DFT results

Within r2SCAN meta-GGA, Nb<sub>8</sub>PdSi<sub>2</sub>Sb<sub>4</sub> [No. 121] is found to have a number of electrons in occupied 5s states per Sb atom of 1.4, a band center ε_5s − E<sub>F</sub> of occupied Sb states of -10.73 eV, a number of electrons in occupied 5p states per Sb atom of 3.4 and a band center ε_5p − E<sub>F</sub> of occupied Sb states of -4.13 eV.
Within r2SCAN meta-GGA, Ca<sub>3</sub>Pt<sub>2</sub>Ge<sub>3</sub> [No. 63] is found to have a number of electrons in occupied 5d states per Pt atom of 9.1, a band center ε_5d − E<sub>F</sub> of occupied Pt states of -3.51 eV, a number of electrons in occupied 4s states per Ge atom of 1.6, a band center ε_4s − E<sub>F</sub> of occupied Ge states of -8.49 eV, a number of electrons in occupied 4p states per Ge atom of 3.4 and a band center ε_4p − E<sub>F</sub> of occupied Ge states of -2.62 eV.
Within r2SCAN meta-GGA, Mo<sub>5</sub>SiB<sub>2</sub> (T2) is found to have a number of electrons in occupied 4d states per Mo atom of 5.2, a band center ε_4d − E<sub>F</sub> of occupied Mo states of -3.37 eV, a number of electrons in occupied 3p states per Si atom of 2.8, a band center ε_3p − E<sub>F</sub> of occupied Si states of -4.42 eV, a number of electrons in occupied 2p states per B atom of 2.5 and a band center ε_2p − E<sub>F</sub> of occupied B states of -4.50 eV.
Within r2SCAN+rVV10, Ba<sub>2</sub>MgIn<sub>2</sub>Bi<sub>4</sub> [No. 12] is found to have a number of electrons in occupied 5p states per Ba atom of 6.0, a band center ε_5p − E<sub>F</sub> of occupied Ba states of -14.51 eV, a number of electrons in occupied 5s states per In atom of 1.4, a band center ε_5s − E<sub>F</sub> of occupied In states of -5.61 eV, a number of electrons in occupied 5p states per In atom of 2.0 and a number of electrons in occupied 6s states per Bi atom of 1.8.
Within r2SCAN meta-GGA, Fe<sub>3</sub>Co<sub>5</sub> [No. 5] is found to have a number of electrons in occupied 3d states per Fe atom of 6.7, a band center ε_3d − E<sub>F</sub> of occupied Fe states of -3.27 eV, a number of electrons in occupied 3d states per Co atom of 7.7 and a band center ε_3d − E<sub>F</sub> of occupied Co states of -3.13 eV.
Y<sub>2</sub>Zn<sub>16</sub>Al [No. 160] was studied in r2SCAN meta-GGA, where its number of electrons in occupied 4d states per Y atom equals 3.0, its band center ε_4d − E<sub>F</sub> of occupied Y states equals -2.25 eV, its number of electrons in occupied 3d states per Zn atom equals 10, its band center ε_3d − E<sub>F</sub> of occupied Zn states equals -7.94 eV, its number of electrons in occupied 3p states per Al atom equals 3.5 and its band center ε_3p − E<sub>F</sub> of occupied Al states equals -3.84 eV.
Cs2KZn2F7 [I4/mmm] was studied in r2SCAN meta-GGA, where its number of electrons in occupied 2p states per F atom equals 5.8 and its occupied F 2p band centre relative to the VBM equals -2.23 eV.
La6NiSn2 [Fm-3m] was studied in r2SCAN meta-GGA, where its number of electrons in occupied 5d states per La atom equals 2.3, its band center ε_5d − E<sub>F</sub> of occupied La states equals -1.60 eV, its number of electrons in occupied 4f states per La atom equals 0.2, its band center ε_4f − E<sub>F</sub> of occupied La states equals -1.37 eV, its number of electrons in occupied 3d states per Ni atom equals 8.7 and its band center ε_3d − E<sub>F</sub> of occupied Ni states equals -3.16 eV.
Sc<sub>4</sub>Ni<sub>2</sub>InSi<sub>4</sub> [No. 12] was studied in r2SCAN meta-GGA, where its number of electrons in occupied 3d states per Sc atom equals 2.0, its band center ε_3d − E<sub>F</sub> of occupied Sc states equals -2.10 eV, its number of electrons in occupied 3d states per Ni atom equals 8.9, its band center ε_3d − E<sub>F</sub> of occupied Ni states equals -2.39 eV, its number of electrons in occupied 5s states per In atom equals 1.1 and its band center ε_5s − E<sub>F</sub> of occupied In states equals -6.47 eV.
Within r2SCAN+rVV10, BaAg<sub>4</sub>Sb<sub>3</sub> [No. 123] is found to have a number of electrons in occupied 5p states per Sb atom of 4.1 and a band center ε_5p − E<sub>F</sub> of occupied Sb states of -3.10 eV.
Within r2SCAN+rVV10, Cs2KInCl5 [Cmc21] is found to have a number of electrons in occupied 5p states per In atom of 1.1, a number of electrons in occupied 3p states per Cl atom of 5.6 and a band center ε_3p − E<sub>F</sub> of occupied Cl states of -3.54 eV.
Within r2SCAN meta-GGA, MnUSe<sub>3</sub> [No. 63] is found to have a number of electrons in occupied 3d states per Mn atom of 5.3, an occupied Mn 3d band centre relative to the VBM of -3.18 eV, a number of electrons in occupied 6d states per U atom of 2.3, a number of electrons in occupied 5f states per U atom of 2.9, an occupied U 5f band centre relative to the VBM of -0.91 eV and a number of electrons in occupied 4p states per Se atom of 4.6.
Within r2SCAN meta-GGA, Ir<sub>4</sub>Ge<sub>5</sub> [No. 11] is found to have a number of electrons in occupied 5d states per Ir atom of 8.1, a band center ε_5d − E<sub>F</sub> of occupied Ir states of -3.17 eV, a number of electrons in occupied 4s states per Ge atom of 1.4, a band center ε_4s − E<sub>F</sub> of occupied Ge states of -9.46 eV, a number of electrons in occupied 4p states per Ge atom of 2.6 and a band center ε_4p − E<sub>F</sub> of occupied Ge states of -4.52 eV.
CdReF<sub>6</sub> [No. 148] was studied in r2SCAN meta-GGA, where its number of electrons in occupied 4d states per Cd atom equals 9.9, its occupied Cd 4d band centre relative to the VBM equals -7.64 eV, its number of electrons in occupied 5d states per Re atom equals 4.3, its occupied Re 5d band centre relative to the VBM equals -3.35 eV, its number of electrons in occupied 2p states per F atom equals 5.6 and its occupied F 2p band centre relative to the VBM equals -5.17 eV.
Hf<sub>2</sub>Zr [No. 139] was studied in r2SCAN meta-GGA, where its number of electrons in occupied 5d states per Hf atom equals 3.0, its band center ε_5d − E<sub>F</sub> of occupied Hf states equals -1.52 eV, its number of electrons in occupied 4d states per Zr atom equals 3.1 and its band center ε_4d − E<sub>F</sub> of occupied Zr states equals -1.39 eV.
Within r2SCAN meta-GGA, V4WAl [Cmmm] is found to have a number of electrons in occupied 3d states per V atom of 3.9, a band center ε_3d − E<sub>F</sub> of occupied V states of -1.57 eV, a number of electrons in occupied 5d states per W atom of 5.1, a band center ε_5d − E<sub>F</sub> of occupied W states of -2.20 eV, a number of electrons in occupied 3p states per Al atom of 2.6 and a band center ε_3p − E<sub>F</sub> of occupied Al states of -2.92 eV.